## amorphous In-Zn oxide (In:Zn = 1:2), O atom (bonded to 2 In and 2 Zn; 2.98 Å from the defect) at an O vacancy (charge +2; the missing O was bonded to 2 In and 2 Zn; nearest metals Zn at 2.2 Å, In at 2.5 Å, Zn at 2.6 Å, In at 2.6 Å and Zn at 3.3 Å)
LAK on r²SCAN geometries results
remark: such values missed their lab check; a learned potential made the glass
NQCC C_Q for ¹⁷O: 2.57 MHz

## a-InGaZnO (In:Ga:Zn = 3:2:1), O atom (bonded to 2 In, 1 Ga and 1 Zn at 1.90 to 2.28 Å) (the higher in coupling of 2 such), pristine, quenched model 5
HSE06 on r²SCAN geometries results
remark: such values missed their lab check; a learned potential made the glass
NQCC C_Q for ¹⁷O: -2.88 MHz

## amorphous In-Ga oxide (In:Ga = 1:2), O atom (bonded to 2 In and 1 Ga; 3.50 Å from the defect) at an O vacancy holding two H (charge 0; as two H on metals; the missing O was bonded to 3 Ga; nearest metals Ga at 1.9 Å, Ga at 2.3 Å, Ga at 2.4 Å, Ga at 2.9 Å and Ga at 3.0 Å)
HSE06 on r²SCAN geometries results
remark: such values missed their lab check; a learned potential made the glass
NQCC C_Q for ¹⁷O: 3.75 MHz

## a-InGaZnO (In:Ga:Zn = 5:1:3), O atom (bonded to 2 In and 1 Zn; 2.96 Å from the defect) at an O vacancy holding one H (charge -1; as H on metal; the missing O was bonded to 2 In and 2 Zn; nearest metals In at 1.6 Å, In at 2.0 Å, Zn at 2.1 Å, Zn at 3.2 Å and Zn at 3.5 Å)
DFT (r2SCAN) results
remark: such values missed their lab check; a learned potential made the glass; metals trap two of the electrons, and in HSE06 such forms are almost never as stable as charge +1; the sign means little, as η is near 1
NQCC C_Q for ¹⁷O: -3.09 MHz
EFG asymmetry parameter η: 0.94

## amorphous Ga-Zn oxide (Ga:Zn = 1:5), O atom (bonded to 1 Ga and 3 Zn; 3.87 Å from the defect) at an O vacancy with one H 2.6 Å away (charge -1; as H on metal; the missing O was bonded to 1 Ga and 2 Zn; the metals nearest to the vacant site are Zn at 1.4 Å, Zn at 1.5 Å, Zn at 1.8 Å, Ga at 2.5 Å and Zn at 2.9 Å)
HSE06 on r²SCAN geometries results
remark: such values missed their lab check; a learned potential made the glass; it may ionize in a larger cell; metals trap two of the electrons, and in HSE06 such forms are almost never as stable as charge +1
NQCC C_Q for ¹⁷O: 3.01 MHz

## In-Ga-O in the amorphous phase (In:Ga at. ratio 1:5), O atom (bonded to 3 Ga; 3.39 Å from the defect) at interstitial H (charge -1; as a hydroxyl; nearest metals Ga at 2.6 Å, In at 2.7 Å, Ga at 2.8 Å, Ga at 2.9 Å and Ga at 3.2 Å)
DFT (r2SCAN) results
remark: such values missed their lab check; a learned potential made the glass; metals trap two of the electrons, and in HSE06 such forms are almost never as stable as charge +1; includes a lasting rearrangement of the glass
NQCC C_Q for ¹⁷O: 4.91 MHz
EFG asymmetry parameter η: 0.35

## a-InGaZnO (In:Ga:Zn = 1:4:1), O atom (bonded to 3 Ga; 2.29 Å from the defect) at interstitial H (charge +1; as a hydroxyl; nearest metals Ga at 2.4 Å, Ga at 2.4 Å, Ga at 2.8 Å, Zn at 2.9 Å and Ga at 3.0 Å)
HSE06 on r²SCAN geometries results
remark: such values missed their lab check; a learned potential made the glass
NQCC C_Q for ¹⁷O: 5.08 MHz

## In-Zn-O in the amorphous phase (In:Zn at. ratio 1:5), O atom (bonded to 4 Zn; 2.76 Å from the defect) at interstitial H (charge -1; as H on metal; nearest metals Zn at 1.6 Å, Zn at 1.7 Å, Zn at 2.4 Å, Zn at 2.5 Å and In at 3.1 Å)
DFT (r2SCAN) results
remark: such values missed their lab check; a learned potential made the glass; usually not the lowest form at this charge; the sign means little, as η is near 1
NQCC C_Q for ¹⁷O: -0.87 MHz
EFG asymmetry parameter η: 0.96

## amorphous InGaZnO4 (cooled at 270 K/ps), O atom (bonded to 3 In and 1 Zn; 3.20 Å from the defect) at an O vacancy with one H 3.0 Å away (charge -1; as H on metal; the missing O was bonded to 1 In, 1 Ga and 1 Zn; the metals nearest to the vacant site are Zn at 1.6 Å, In at 2.0 Å, Ga at 2.5 Å, Zn at 3.1 Å and Zn at 3.5 Å)
HSE06 on r²SCAN geometries results
remark: such values missed their lab check; a learned potential made the glass; it may ionize in a larger cell; metals trap two of the electrons, and in HSE06 such forms are almost never as stable as charge +1; includes a lasting rearrangement of the glass
NQCC C_Q for ¹⁷O: -1.56 MHz

## a-InGaZnO (In:Ga:Zn = 2:3:1), O atom (bonded to 1 In, 1 Ga and 1 Zn at 1.83 to 2.10 Å), pristine, quenched model 5
DFT (r2SCAN) results
remark: such values missed their lab check; a learned potential made the glass
NQCC C_Q for ¹⁷O: 4.68 MHz
EFG asymmetry parameter η: 0.85

## amorphous In-Ga oxide (In:Ga = 2:1), O atom (bonded to 2 In and 1 Ga; 3.39 Å from the defect) at interstitial H (charge -1; as a hydroxyl; nearest metals Ga at 2.4 Å, In at 2.6 Å, Ga at 2.8 Å, In at 3.0 Å and In at 3.1 Å)
DFT (r2SCAN) results
remark: such values missed their lab check; a learned potential made the glass; metals trap two of the electrons, and in HSE06 such forms are almost never as stable as charge +1
NQCC C_Q for ¹⁷O: 5.82 MHz
EFG asymmetry parameter η: 0.85

## In-Zn-O in the amorphous phase (In:Zn at. ratio 1:1), O atom (bonded to 2 In and 2 Zn; 3.27 Å from the defect) at an O vacancy holding one H (charge +1; as H on metal; the missing O was bonded to 1 In and 2 Zn; nearest metals Zn at 1.7 Å, Zn at 1.9 Å, In at 2.2 Å, Zn at 3.3 Å and Zn at 3.5 Å)
HSE06 on r²SCAN geometries results
remark: such values missed their lab check; a learned potential made the glass
NQCC C_Q for ¹⁷O: -1.84 MHz

## Ga-Zn-O in the amorphous phase (Ga:Zn at. ratio 2:1), O atom (bonded to 1 Ga and 3 Zn; 2.39 Å from the defect) at interstitial H (charge -1; as H on metal; nearest metals Ga at 1.7 Å, Ga at 1.8 Å, Zn at 2.7 Å, Zn at 3.0 Å and Ga at 3.1 Å)
HSE06 on r²SCAN geometries results
remark: such values missed their lab check; a learned potential made the glass; usually not the lowest form at this charge
NQCC C_Q for ¹⁷O: 2.13 MHz

## In-Zn-O in the amorphous phase (In:Zn at. ratio 2:1), O atom (bonded to 3 In and 1 Zn at 1.94 to 2.35 Å) (the lower in coupling of 2 such), pristine, quenched model 3
DFT (r2SCAN) results
remark: such values missed their lab check; a learned potential made the glass
NQCC C_Q for ¹⁷O: 0.55 MHz
EFG asymmetry parameter η: 0.71

## a-InGaZnO (In:Ga:Zn = 2:1:3), O atom (bonded to 2 Ga and 2 Zn; 3.98 Å from the defect) at an O vacancy holding one H (charge +1; as H on metal; the missing O was bonded to 1 In, 1 Ga and 1 Zn; nearest metals Zn at 1.9 Å, In at 2.2 Å, In at 3.0 Å, Zn at 3.1 Å and Zn at 3.1 Å)
LAK on r²SCAN geometries results
remark: such values missed their lab check; a learned potential made the glass; includes a lasting rearrangement of the glass
NQCC C_Q for ¹⁷O: -4.06 MHz

## a-InGaZnO (In:Ga:Zn = 1:3:6), O atom (bonded to 1 In and 3 Zn; 3.10 Å from the defect) at an O vacancy holding two H (charge +2; as one H on metal and a hydroxyl; the missing O was bonded to 4 Zn; nearest metals Zn at 1.8 Å, Zn at 2.1 Å, Zn at 2.7 Å, Zn at 2.9 Å and Ga at 3.5 Å)
DFT (r2SCAN) results
remark: such values missed their lab check; a learned potential made the glass
NQCC C_Q for ¹⁷O: -1.71 MHz
EFG asymmetry parameter η: 0.52

## In-Zn-O in the amorphous phase (In:Zn at. ratio 1:3), O atom (bonded to 2 In and 2 Zn; 3.34 Å from the defect) at an O vacancy (charge +2; the missing O was bonded to 1 In and 3 Zn; nearest metals Zn at 2.1 Å, Zn at 2.1 Å, In at 2.5 Å, Zn at 2.8 Å and In at 3.3 Å)
LAK on r²SCAN geometries results
remark: such values missed their lab check; a learned potential made the glass
NQCC C_Q for ¹⁷O: 3.60 MHz

## a-InGaZnO (In:Ga:Zn = 3:1:1), O atom (bonded to 3 In and 1 Zn; 3.51 Å from the defect) at interstitial H (charge -1; as a hydroxyl; nearest metals Ga at 2.4 Å, In at 2.5 Å, In at 2.6 Å, Ga at 2.9 Å and In at 3.1 Å)
HSE06 on r²SCAN geometries results
remark: such values missed their lab check; a learned potential made the glass; it may ionize in a larger cell; metals trap two of the electrons, and in HSE06 such forms are almost never as stable as charge +1; includes a lasting rearrangement of the glass
NQCC C_Q for ¹⁷O: 3.05 MHz

## amorphous Ga2O3, O atom (bonded to 3 Ga at 1.89 to 1.99 Å), defect-free, quenched sample 7
DFT (r2SCAN) results
remark: such values missed their lab check; a learned potential made the glass
NQCC C_Q for ¹⁷O: 2.33 MHz
EFG asymmetry parameter η: 0.84

## amorphous In-Ga-Zn oxide (In:Ga:Zn = 4:1:1), O atom (bonded to 1 In, 1 Ga and 1 Zn; 3.24 Å from the defect) at an O vacancy with one H 3.2 Å away (charge -1; as H on metal; the missing O was bonded to 2 In, 1 Ga and 1 Zn; the metals nearest to the vacant site are Ga at 1.5 Å, In at 1.9 Å, In at 2.1 Å, Ga at 3.7 Å and In at 3.8 Å)
DFT (r2SCAN) results
remark: such values missed their lab check; a learned potential made the glass; it may ionize in a larger cell; metals trap two of the electrons, and in HSE06 such forms are almost never as stable as charge +1; includes a lasting rearrangement of the glass
NQCC C_Q for ¹⁷O: 5.57 MHz
EFG asymmetry parameter η: 0.23

## amorphous In-Ga-Zn oxide (In:Ga:Zn = 1:3:2), O atom (bonded to 3 Ga; 2.70 Å from the defect) at interstitial H (charge -1; as H on metal; nearest metals Ga at 1.8 Å, In at 2.1 Å, Ga at 2.5 Å, Zn at 2.6 Å and Ga at 2.6 Å)
HSE06 on r²SCAN geometries results
remark: such values missed their lab check; a learned potential made the glass; usually not the lowest form at this charge
NQCC C_Q for ¹⁷O: 6.21 MHz

## Ga-Zn-O in the amorphous phase (Ga:Zn at. ratio 1:1), O atom (bonded to 2 Ga and 1 Zn; to 2 Ga and 2 Zn without the defect; 3.06 Å from the defect) at an O vacancy holding one H (charge +1; as H on metal; the missing O was bonded to 2 Ga and 1 Zn; nearest metals Ga at 1.6 Å, Ga at 2.0 Å, Zn at 2.5 Å, Zn at 3.1 Å and Zn at 3.3 Å)
HSE06 on r²SCAN geometries results
remark: such values missed their lab check; a learned potential made the glass
NQCC C_Q for ¹⁷O: 5.40 MHz

## In-Ga-O in the amorphous phase (In:Ga at. ratio 1:1), O atom (bonded to 1 In and 2 Ga; 2.86 Å from the defect) at interstitial H (charge +1; as a hydroxyl; nearest metals Ga at 2.5 Å, In at 2.6 Å, In at 2.9 Å, Ga at 3.1 Å and Ga at 3.2 Å)
DFT (r2SCAN) results
remark: such values missed their lab check; a learned potential made the glass
NQCC C_Q for ¹⁷O: 3.67 MHz
EFG asymmetry parameter η: 0.61

## amorphous In-Zn oxide (In:Zn = 5:1), O atom (bonded to 4 In at 2.08 to 2.59 Å), defect-free, quenched sample 5
DFT (r2SCAN) results
remark: such values missed their lab check; a learned potential made the glass
NQCC C_Q for ¹⁷O: 1.86 MHz
EFG asymmetry parameter η: 0.56

## amorphous In-Ga-Zn oxide (In:Ga:Zn = 2:1:2), O atom (bonded to 2 In, 1 Ga and 1 Zn; to 1 In, 1 Ga and 1 Zn without the defect; 2.66 Å from the defect) at an O vacancy holding one H (charge -1; as H on metal; the missing O was bonded to 2 In and 1 Ga; nearest metals Ga at 1.6 Å, In at 1.6 Å, In at 2.8 Å, Ga at 3.2 Å and Zn at 3.5 Å)
LAK on r²SCAN geometries results
remark: such values missed their lab check; a learned potential made the glass; it may ionize in a larger cell; metals trap two of the electrons, and in HSE06 such forms are almost never as stable as charge +1
NQCC C_Q for ¹⁷O: 1.09 MHz

## amorphous Ga-Zn oxide (Ga:Zn = 1:2), O atom (bonded to 1 Ga and 3 Zn; 2.87 Å from the defect) at interstitial H (charge -1; as a hydroxyl; nearest metals Ga at 2.3 Å, Zn at 2.4 Å, Zn at 2.6 Å, Zn at 2.7 Å and Zn at 3.0 Å)
HSE06 on r²SCAN geometries results
remark: such values missed their lab check; a learned potential made the glass; metals trap two of the electrons, and in HSE06 such forms are almost never as stable as charge +1; includes a lasting rearrangement of the glass
NQCC C_Q for ¹⁷O: -3.23 MHz

## In2O3 (amorphous), O atom (bonded to 4 In at 2.22 to 2.32 Å), pristine, quenched model 5
HSE06 on r²SCAN geometries results
remark: such values missed their lab check; a learned potential made the glass; the sign means little, as η is near 1
NQCC C_Q for ¹⁷O: 2.22 MHz

## a-InGaZnO (In:Ga:Zn = 1:1:2), O atom (bonded to 1 Ga and 2 Zn; 3.75 Å from the defect) at an O vacancy with one H 4.8 Å away (charge -1; as H on metal; the missing O was bonded to 1 In and 2 Zn; the metals nearest to the vacant site are In at 1.4 Å, Zn at 2.0 Å, Zn at 2.5 Å, Zn at 3.1 Å and Zn at 3.3 Å)
HSE06 on r²SCAN geometries results
remark: such values missed their lab check; a learned potential made the glass; metals trap two of the electrons, and in HSE06 such forms are almost never as stable as charge +1
NQCC C_Q for ¹⁷O: 5.14 MHz